Calculated properties

Calculations on C12H24N2Te2 in P-1 with r2SCAN+D3(BJ) yield a formation enthalpy of -0.12 eV/atom. With HSE12s+SOC, we obtain for MoP (molybdenum phosphide) in #194 a DOS within ~0.4 eV of EF of 0.337 states/eV per atom. With DFT-r2SCAN, we obtain for As2Ir2O7 in #227 a formation enthalpy of -0.84 eV/atom. With GFN1-xTB (tight binding), we obtain for c-boron nitride (+2.4% shear, axes [110] and [001]) a ΔE vs. the undeformed cell of 4.583 meV atom⁻¹ and a tangential stress of 10.40 GPa. With GFN1-xTB (tight binding), we obtain for InAl3P4 in #115 a volume per atom of 22.7 A^3/atom. Calculations on SrLaRu2Pb2 in P4mm with DFT-r2SCAN yield a ρ of 8.780 g/cm³, a ⟨dNN⟩ of 2.894 Å, a cell parameter a of 4.693 Å, a c of 7.239 Å and a mean distance between the lead site and the 4 closest atoms of 2.780 Å. With MGGAC, we obtain for Mg5HgS4Se2 in #156 (-4.5% biaxial strain in (11-20), no Poisson relaxation) an optical absorption threshold at 10 per micron of 4.470 eV, a reflectance (589 nm) of 13.61 %, a refractive index at 589 nm of 2.169, an extinction coefficient κ (λ = 589 nm) of 0.000, a refractive index at 193 nm of 2.890 and an extinction coefficient κ (λ = 193 nm) of 0.702. With LAK, we obtain for alpha-titanium in #194 (+0.5% (11-20) biaxial strain) a DOS within ~0.2 eV of EF of 0.825 states/eV per atom and an avg. Fermi velocity vF of 3.234 10⁵ m/s.